At the r2SCAN ΔSCF level, a Zn atom (neighbours O at 1.88 and 1.98 Å; H at 1.69 Å; nearest metal In at 2.66 Å; 1.69 Å from the defect) at an O vacancy holding one H (charge -1; as H on metal; the missing O was bonded to 2 In and 1 Zn; nearest metals Zn at 1.8 Å, In at 2.3 Å, In at 2.3 Å, Ga at 3.2 Å and Ga at 3.7 Å) in low-density amorphous InGaZnO4 (4.75 g/cm³) (remark: not checked against measurements; a learned potential made the glass; metals trap two of the electrons, and in HSE06 such forms are almost never as stable as charge +1; without the cell's charged background, about 0.2 eV higher per unit of positive charge) shows a Zn 2p binding energy relative to the average for zinc in the defect-free film of 0.33 eV.